Simulation summary

1. strontium zinc oxide (Sr₂ZnO₃) (Pnma), +2% biaxial (100) strain at constant perpendicular cell length: r²SCAN computed bandgap energy 3.06 eV
2. W3NbGeSi7 (P4mm): r²SCAN computed bandgap energy 0.00 eV
3. SrBi2O4 (R-3m), +4.5% uniaxial strain along [11-20]: evGW0@r2SCAN computed bandgap energy 3.12 eV
4. Al2C (P-3m1): HSE computed bandgap energy 0.00 eV